Computed values

DFT-HSE06 gives B on Si's site next to B on Si's site in 4H-SiC (space group P63mc) (4H polytype, charge -1, spin 1/2, on the hexagonal site of Si and the hexagonal site of Si, about C1 symmetry) a N↑ − N↓ summed over all B atoms of 0.04 electrons, a N↑ − N↓ summed over all C atoms of 0.89 electrons and a N↑ − N↓ summed over all Si atoms of 0.06 electrons. DD-PBE0 on HSE06 geometries predicts that a nitrogen vacancy in c-boron nitride (spin-1/2 center with charge +2 and near-T_d symmetry) has a N↑ − N↓ summed over all B atoms of 0.81 electrons and a N↑ − N↓ summed over all N atoms of 0.19 electrons. DD-PBE0 on HSE06 geometries gives a boron-on-silicon substitution complexed with a carbon-on-oxygen substitution in α-quartz silica (defect charge 0, electron spin 1/2, point symmetry ~C1) a N↑ − N↓ summed over all B atoms of 0.01 electrons, a N↑ − N↓ summed over all C atoms of 0.76 electrons, a N↑ − N↓ summed over all O atoms of 0.19 electrons and a N↑ − N↓ summed over all Si atoms of 0.04 electrons. PBEsol on HSE06 geometries predicts that boron at a substitutional site complexed with platinum at a substitutional site in c-silicon (charge state 0, total spin 1/2, approximate point group C3v) has a N↑ − N↓ summed over all B atoms of 0.18 electrons, a N↑ − N↓ summed over all Pt atoms of 0.11 electrons and a N↑ − N↓ summed over all Si atoms of 0.70 electrons. DFT-HSE06 predicts that a boron-on-silicon substitution complexed with a carbon-on-nitrogen substitution in beta-silicon nitride (-1 charge state, spin-1/2, at the N site with 3 Si neighbors at an average distance of 1.73 Å, near-Cs symmetry) has a N↑ − N↓ summed over all B atoms of 0.00 electrons, a N↑ − N↓ summed over all C atoms of 0.74 electrons, a N↑ − N↓ summed over all N atoms of 0.20 electrons and a N↑ − N↓ summed over all Si atoms of 0.06 electrons. DD-PBE0 on HSE06 geometries gives a boron-on-germanium substitution in α-quartz germanium dioxide (defect charge 0, electron spin 1/2, point symmetry ~C1) a N↑ − N↓ summed over all B atoms of 0.00 electrons, a N↑ − N↓ summed over all Ge atoms of -0.01 electrons and a N↑ − N↓ summed over all O atoms of 1.01 electrons. PBEsol on HSE06 geometries predicts that a boron-on-germanium substitution complexed with a silicon vacancy in zinc-blende Si₀.₅Ge₀.₅ (spin-1/2 center in the ordered alloy, 0 charge state, symmetry close to Cs) has a N↑ − N↓ summed over all B atoms of 0.01 electrons, a N↑ − N↓ summed over all Ge atoms of 0.64 electrons and a N↑ − N↓ summed over all Si atoms of 0.35 electrons. DFT-HSE06 gives a boron-on-silicon substitution in hafnon (hafnium silicate) (q = 0, S = 1/2, approximate Cs symmetry) a N↑ − N↓ summed over all B atoms of -0.01 electrons, a N↑ − N↓ summed over all Hf atoms of -0.02 electrons, a N↑ − N↓ summed over all O atoms of 1.03 electrons and a N↑ − N↓ summed over all Si atoms of 0.00 electrons.